Computed values

HISS run on V_O with added Cl near the a-SiO₂/a-InGaZnO₄ interface (model 2), z = 0.5 Å into amorphous InGaZnO₄, with z = 0 at interface 1 (remark: one site in one model; includes a wider rearrangement of the stack; not checked against measurements) finished: detachment energy of chlorine as a free atom, with the charge state staying at +1 = 4.33 eV, detachment energy of chlorine as a free atom when the Fermi level lies at the conduction band edge of amorphous InGaZnO₄ = 3.87 eV
HISS run on Si dangling bond (backed by two O and one Ge) with added Cl near the interface of SiO2 on Ge(001), z = 1.1 Å into amorphous SiO₂, with z = 0 at interface 2 (remark: one site in one model; the site was built around H, so may be tight; a lower structure may be missing; not checked against measurements) finished: binding energy relative to an isolated Cl atom with the Fermi level at the Ge valence band maximum (positive = bound) = 3.07 eV, binding energy relative to an isolated Cl atom with the Fermi level at Ge midgap (positive = bound) = 3.53 eV, binding energy relative to an isolated Cl atom with the Fermi level at the Ge conduction band minimum (positive = bound) = 4.00 eV
r²SCAN run on missing O atom with Cl added, near the boundary of amorphous Al₂O₃ on amorphous In₃GaZn₂O₈, z = 0.4 Å into amorphous In₃GaZn₂O₈, with z = 0 at interface 1 (remark: one site in one model; not checked against measurements) finished: detachment energy of chlorine as a free atom, with the charge state staying at +1 = 4.48 eV
r²SCAN run on missing O atom with Cl added, near the boundary of amorphous HfO₂ on amorphous In₂O₃, z = 2.0 Å into amorphous HfO₂, with z = 0 at interface 1 (remark: one site in one model; a lower structure may be missing; not checked against measurements) finished: detachment energy of chlorine as a free atom, with the charge state staying at +2 = 0.87 eV, detachment energy of chlorine as a free atom when the Fermi level lies at the conduction band edge of amorphous In₂O₃ = 1.75 eV
r²SCAN run on missing O atom with Cl added, near the boundary of amorphous Al₂O₃ on amorphous InGaZnO₄, z = 0.2 Å into amorphous InGaZnO₄, with z = 0 at interface 1 (remark: one site in one model; a lower structure may be missing; not checked against measurements) finished: energy gain on capture of a free Cl atom (positive if bound), Fermi level at the a-InGaZnO₄ valence band maximum = 1.38 eV, E_b(Cl) at E_F = midgap of a-InGaZnO₄ (vs. free Cl atom, E_b > 0 means bound) = 2.14 eV, detachment energy of chlorine as a free atom when the Fermi level lies at the conduction band edge of amorphous InGaZnO₄ = 2.89 eV
r²SCAN run on missing O atom with Cl added, near the boundary of amorphous Al₂O₃ on amorphous InGa₃Zn₂O₈, z = 0.7 Å into amorphous Al₂O₃, with z = 0 at interface 1 (remark: one site in one model; a lower structure may be missing; not checked against measurements) finished: energy gain on capture of a free Cl atom (positive if bound), Fermi level at the a-InGa₃Zn₂O₈ valence band maximum = 0.80 eV, E_b(Cl) at E_F = midgap of a-InGa₃Zn₂O₈ (vs. free Cl atom, E_b > 0 means bound) = 1.65 eV, detachment energy of chlorine as a free atom when the Fermi level lies at the conduction band edge of amorphous InGa₃Zn₂O₈ = 2.51 eV
HSE run on threefold-coordinated Ge site (two Ge neighbors, one O neighbor) with Cl added to its dangling bond near the Al₂O₃/Ge(001) boundary, depth 0.8 Å in the Ge, upper (001) face against Al₂O₃, interface 1 (remark: one site in one model; the site was built around H, so may be tight; a lower structure may be missing; not checked against measurements) finished: detachment energy of chlorine as a free atom, with the charge state staying at 0 = 3.21 eV, binding energy relative to an isolated Cl atom with the Fermi level at the Ge valence band maximum (positive = bound) = 3.21 eV, binding energy relative to an isolated Cl atom with the Fermi level at Ge midgap (positive = bound) = 2.97 eV, binding energy relative to an isolated Cl atom with the Fermi level at the Ge conduction band minimum (positive = bound) = 2.64 eV
HSE run on As dangling bond (backed by one Al, one Ga and one In) with added Cl near the interface of Al2O3 on As-terminated In0.5Ga0.5As(001), 0.8 Å into In₀.₅Ga₀.₅As from its As-terminated (001) underside, which forms interface 2 with Al₂O₃ (remark: one site in one model; the site was built around H, so may be tight; a lower structure may be missing; the passivant doesn't stay bonded at the defect; the defect moves or rebonds away from this site; not checked against measurements) finished: detachment energy of chlorine as a free atom, with the charge state staying at -1 = 2.65 eV
HSE run on a Si dangling bond (backed by two N and one O) with added Cl near the interface of SiO2 on Si3N4, 0.7 Å into the amorphous Si3N4 from interface 2 (remark: one site in one model; its depth differs with its charge; the site was built around H, so may be tight; a lower structure may be missing; not checked against measurements) finished: energy gain on capture of a free Cl atom (positive if bound), Fermi level at the a-Si₃N₄ valence band maximum = 2.03 eV
HISS run on Si₄O₅N₂ on (001)-oriented Si, Si dangling bond (backed by three Si, a centre of the Pb family) with added Cl near the interface, 0.9 Å on the silicon side of interface no. 1 (remark: one site in one model; the site was built around H, so may be tight; a lower structure may be missing; not checked against measurements) finished: detachment energy of chlorine as a free atom, with the charge state staying at 0 = 2.19 eV, binding energy relative to an isolated Cl atom with the Fermi level at the Si valence band maximum (positive = bound) = 2.19 eV, binding energy relative to an isolated Cl atom with the Fermi level at Si midgap (positive = bound) = 2.19 eV, binding energy relative to an isolated Cl atom with the Fermi level at the Si conduction band minimum (positive = bound) = 2.19 eV
HSE run on Si dangling bond (backed by three O) with added Cl near the interface of SiO2 on Si(001), z = 3.1 Å into amorphous SiO₂, with z = 0 at interface 1 (remark: one site in one model; the site was built around H, so may be tight; a lower structure may be missing; not checked against measurements) finished: detachment energy of chlorine as a free atom, with the charge state staying at 0 = 4.99 eV, binding energy relative to an isolated Cl atom with the Fermi level at the Si valence band maximum (positive = bound) = 4.74 eV, binding energy relative to an isolated Cl atom with the Fermi level at Si midgap (positive = bound) = 4.99 eV, binding energy relative to an isolated Cl atom with the Fermi level at the Si conduction band minimum (positive = bound) = 4.99 eV